At the PBEsol ΔSCF on r2SCAN+rVV10 geometries level, a surface Ta atom (bonded to 5 N, and to F of the adsorbate; 0.5 Å below the adsorbate-free surface's top heavy atom; one of 2 alike) beside reacted F2 (split into 2 × F (on Ta)) on clean c-TaN(100) with a distorted structure (surface coverage 0.65 nm⁻²) (remark: its lab check passed, but had no case like this; the thin slab distorts; the surface is metastable, as it has a lower form; the slab is probably too thin, so it may be 0.4 eV off; other products may be lower) shows a core-level Ta 4f7/2 binding-energy shift (relative to the substrate's own line) of 0.20 eV.